{"formula": "triclinic NH4ZnBP2O8", "sg": "#2", "xc": "r2SCAN meta-GGA", "root-mean-square displacement of nitrogen atoms along a at 298 K [Å]": 0.139, "rms displacement of N along the b axis at 298 K [Å]": 0.138, "rms thermal displacement of N atoms parallel to c at 298 K [Å]": 0.142, "root-mean-square displacement of hydrogen atoms along a at 298 K [Å]": 0.203, "rms displacement of H along the b axis at 298 K [Å]": 0.206, "rms thermal displacement of H atoms parallel to c at 298 K [Å]": 0.208}
{"formula": "tetragonal ordered Hg0.5Zn0.5Te", "sg": "#115", "xc": "r2SCAN+rVV10", "rms thermal displacement of Hg atoms parallel to c at 298 K [Å]": 0.168, "rms vibrational amplitude of mercury in a direction perpendicular to c at 298 K [Å]": 0.175, "rms thermal displacement of Zn atoms parallel to c at 298 K [Å]": 0.140, "rms vibrational amplitude of zinc in a direction perpendicular to c at 298 K [Å]": 0.141, "rms thermal displacement of Te atoms parallel to c at 298 K [Å]": 0.124, "rms vibrational amplitude of tellurium in a direction perpendicular to c at 298 K [Å]": 0.128}
{"formula": "triclinic W2CuLi2O8", "sg": "#2", "xc": "r2SCAN meta-GGA", "root-mean-square displacement of lithium atoms along a at 298 K [Å]": 0.112, "rms displacement of Li along the b axis at 298 K [Å]": 0.110, "rms thermal displacement of Li atoms parallel to c at 298 K [Å]": 0.118, "root-mean-square displacement of copper atoms along a at 298 K [Å]": 0.083, "rms displacement of Cu along the b axis at 298 K [Å]": 0.069, "rms thermal displacement of Cu atoms parallel to c at 298 K [Å]": 0.097}
{"formula": "orthorhombic Ag2Na4AsP", "sg": "#38", "xc": "r2SCAN meta-GGA", "root-mean-square displacement of sodium atoms along a at 298 K [Å]": 0.177, "rms displacement of Na along the b axis at 298 K [Å]": 0.145, "rms thermal displacement of Na atoms parallel to c at 298 K [Å]": 0.153, "root-mean-square displacement of silver atoms along a at 298 K [Å]": 0.100, "rms displacement of Ag along the b axis at 298 K [Å]": 0.149, "rms thermal displacement of Ag atoms parallel to c at 298 K [Å]": 0.119}
{"formula": "orthorhombic Cr2VC", "sg": "#63", "xc": "r2SCAN meta-GGA", "root-mean-square displacement of carbon atoms along a at 298 K [Å]": 0.058, "rms displacement of C along the b axis at 298 K [Å]": 0.078, "rms thermal displacement of C atoms parallel to c at 298 K [Å]": 0.063}
{"formula": "orthorhombic NiLaSrO4", "sg": "#63", "xc": "r2SCAN+U", "root-mean-square displacement of nickel atoms along a at 298 K [Å]": 0.051, "rms displacement of Ni along the b axis at 298 K [Å]": 0.066, "rms thermal displacement of Ni atoms parallel to c at 298 K [Å]": 0.051, "root-mean-square displacement of oxygen atoms along a at 298 K [Å]": 0.091, "rms displacement of O along the b axis at 298 K [Å]": 0.093, "rms thermal displacement of O atoms parallel to c at 298 K [Å]": 0.091}
{"formula": "rhombohedral WCa3O6", "sg": "#148", "xc": "r2SCAN meta-GGA", "rms thermal displacement of Ca atoms parallel to c at 298 K [Å]": 0.082, "rms vibrational amplitude of calcium in a direction perpendicular to c at 298 K [Å]": 0.075, "rms thermal displacement of W atoms parallel to c at 298 K [Å]": 0.065, "rms vibrational amplitude of tungsten in a direction perpendicular to c at 298 K [Å]": 0.061, "rms thermal displacement of O atoms parallel to c at 298 K [Å]": 0.087, "rms vibrational amplitude of oxygen in a direction perpendicular to c at 298 K [Å]": 0.081}
{"formula": "AuAl", "sg": "Pnma", "xc": "r2SCAN meta-GGA", "root-mean-square displacement of gold atoms along a at 298 K [Å]": 0.102, "rms displacement of Au along the b axis at 298 K [Å]": 0.102, "rms thermal displacement of Au atoms parallel to c at 298 K [Å]": 0.082, "root-mean-square displacement of aluminum atoms along a at 298 K [Å]": 0.094, "rms displacement of Al along the b axis at 298 K [Å]": 0.100, "rms thermal displacement of Al atoms parallel to c at 298 K [Å]": 0.098}
{"formula": "PrCrTeO6", "sg": "P-31c", "xc": "r2SCAN+U", "rms thermal displacement of Pr atoms parallel to c at 298 K [Å]": 0.062, "rms vibrational amplitude of praseodymium in a direction perpendicular to c at 298 K [Å]": 0.081, "rms thermal displacement of Cr atoms parallel to c at 298 K [Å]": 0.071, "rms vibrational amplitude of chromium in a direction perpendicular to c at 298 K [Å]": 0.058, "rms thermal displacement of Te atoms parallel to c at 298 K [Å]": 0.063, "rms vibrational amplitude of tellurium in a direction perpendicular to c at 298 K [Å]": 0.055}
{"formula": "tetragonal CaSe2", "sg": "#140", "xc": "r2SCAN meta-GGA", "rms thermal displacement of Ca atoms parallel to c at 298 K [Å]": 0.098, "rms vibrational amplitude of calcium in a direction perpendicular to c at 298 K [Å]": 0.109, "rms thermal displacement of Se atoms parallel to c at 298 K [Å]": 0.105, "rms vibrational amplitude of selenium in a direction perpendicular to c at 298 K [Å]": 0.099}
{"formula": "tetragonal Sn2ZnCdCu4S8", "sg": "#111", "xc": "r2SCAN meta-GGA", "rms thermal displacement of Sn atoms parallel to c at 298 K [Å]": 0.093, "rms vibrational amplitude of tin in a direction perpendicular to c at 298 K [Å]": 0.094, "rms thermal displacement of S atoms parallel to c at 298 K [Å]": 0.098, "rms vibrational amplitude of sulfur in a direction perpendicular to c at 298 K [Å]": 0.100}
{"formula": "monoclinic Mg2Ba3As4", "sg": "#12", "xc": "r2SCAN+rVV10", "root-mean-square displacement of arsenic atoms along a at 298 K [Å]": 0.096, "rms displacement of As along the b axis at 298 K [Å]": 0.108, "rms thermal displacement of As atoms parallel to c at 298 K [Å]": 0.098}
{"formula": "ZnV2O6", "sg": "Pbcn", "xc": "r2SCAN meta-GGA", "root-mean-square displacement of oxygen atoms along a at 298 K [Å]": 0.078, "rms displacement of O along the b axis at 298 K [Å]": 0.082, "rms thermal displacement of O atoms parallel to c at 298 K [Å]": 0.075}
{"formula": "Cu3TaTe2Se2", "sg": "Cmm2", "xc": "r2SCAN+rVV10", "root-mean-square displacement of tellurium atoms along a at 298 K [Å]": 0.091, "rms displacement of Te along the b axis at 298 K [Å]": 0.107, "rms thermal displacement of Te atoms parallel to c at 298 K [Å]": 0.103, "root-mean-square displacement of selenium atoms along a at 298 K [Å]": 0.105, "rms displacement of Se along the b axis at 298 K [Å]": 0.097, "rms thermal displacement of Se atoms parallel to c at 298 K [Å]": 0.101}
{"formula": "Y4Ti3GeO14", "sg": "R-3m", "xc": "r2SCAN meta-GGA", "rms thermal displacement of Y atoms parallel to c at 298 K [Å]": 0.081, "rms vibrational amplitude of yttrium in a direction perpendicular to c at 298 K [Å]": 0.101, "rms thermal displacement of Ti atoms parallel to c at 298 K [Å]": 0.066, "rms vibrational amplitude of titanium in a direction perpendicular to c at 298 K [Å]": 0.081, "rms thermal displacement of Ge atoms parallel to c at 298 K [Å]": 0.053, "rms vibrational amplitude of germanium in a direction perpendicular to c at 298 K [Å]": 0.056}
{"formula": "triclinic ZnCoPO5H", "sg": "#2", "xc": "r2SCAN+U", "root-mean-square displacement of zinc atoms along a at 298 K [Å]": 0.102, "rms displacement of Zn along the b axis at 298 K [Å]": 0.092, "rms thermal displacement of Zn atoms parallel to c at 298 K [Å]": 0.108, "root-mean-square displacement of cobalt atoms along a at 298 K [Å]": 0.085, "rms displacement of Co along the b axis at 298 K [Å]": 0.072, "rms thermal displacement of Co atoms parallel to c at 298 K [Å]": 0.103}
{"formula": "hexagonal Pr3WO9B", "sg": "#173", "xc": "r2SCAN meta-GGA", "rms thermal displacement of Pr atoms parallel to c at 298 K [Å]": 0.068, "rms vibrational amplitude of praseodymium in a direction perpendicular to c at 298 K [Å]": 0.068, "rms thermal displacement of W atoms parallel to c at 298 K [Å]": 0.059, "rms vibrational amplitude of tungsten in a direction perpendicular to c at 298 K [Å]": 0.061, "rms thermal displacement of B atoms parallel to c at 298 K [Å]": 0.076, "rms vibrational amplitude of boron in a direction perpendicular to c at 298 K [Å]": 0.073}
{"formula": "tetragonal Fe5Sr4BaO15", "sg": "#123", "xc": "r2SCAN+U", "rms thermal displacement of O atoms parallel to c at 298 K [Å]": 0.089, "rms vibrational amplitude of oxygen in a direction perpendicular to c at 298 K [Å]": 0.088}
{"formula": "tetragonal InCuSiTe4", "sg": "#82", "xc": "r2SCAN+rVV10", "rms thermal displacement of Te atoms parallel to c at 298 K [Å]": 0.119, "rms vibrational amplitude of tellurium in a direction perpendicular to c at 298 K [Å]": 0.115}
{"formula": "orthorhombic FeLi3F6", "xc": "r2SCAN+U", "root-mean-square displacement of lithium atoms along a at 298 K [Å]": 0.125, "rms displacement of Li along the b axis at 298 K [Å]": 0.133, "rms thermal displacement of Li atoms parallel to c at 298 K [Å]": 0.124, "root-mean-square displacement of iron atoms along a at 298 K [Å]": 0.093, "rms displacement of Fe along the b axis at 298 K [Å]": 0.080, "rms thermal displacement of Fe atoms parallel to c at 298 K [Å]": 0.077}
{"formula": "monoclinic TiCoY2O6", "sg": "#14", "xc": "r2SCAN+U", "root-mean-square displacement of yttrium atoms along a at 298 K [Å]": 0.072, "rms displacement of Y along the b axis at 298 K [Å]": 0.064, "rms thermal displacement of Y atoms parallel to c at 298 K [Å]": 0.074, "root-mean-square displacement of cobalt atoms along a at 298 K [Å]": 0.066, "rms displacement of Co along the b axis at 298 K [Å]": 0.066, "rms thermal displacement of Co atoms parallel to c at 298 K [Å]": 0.064}
{"formula": "tetragonal SnCdTl2Te4", "sg": "#121", "xc": "r2SCAN+rVV10", "rms thermal displacement of Te atoms parallel to c at 298 K [Å]": 0.138, "rms vibrational amplitude of tellurium in a direction perpendicular to c at 298 K [Å]": 0.136}
{"formula": "orthorhombic Co3Rb2S4", "sg": "#72", "xc": "r2SCAN meta-GGA", "root-mean-square displacement of rubidium atoms along a at 298 K [Å]": 0.142, "rms displacement of Rb along the b axis at 298 K [Å]": 0.139, "rms thermal displacement of Rb atoms parallel to c at 298 K [Å]": 0.141, "root-mean-square displacement of cobalt atoms along a at 298 K [Å]": 0.106, "rms displacement of Co along the b axis at 298 K [Å]": 0.108, "rms thermal displacement of Co atoms parallel to c at 298 K [Å]": 0.114}
{"formula": "orthorhombic AgNa3O2", "sg": "#72", "xc": "r2SCAN meta-GGA", "root-mean-square displacement of sodium atoms along a at 298 K [Å]": 0.108, "rms displacement of Na along the b axis at 298 K [Å]": 0.109, "rms thermal displacement of Na atoms parallel to c at 298 K [Å]": 0.108, "root-mean-square displacement of silver atoms along a at 298 K [Å]": 0.094, "rms displacement of Ag along the b axis at 298 K [Å]": 0.091, "rms thermal displacement of Ag atoms parallel to c at 298 K [Å]": 0.094}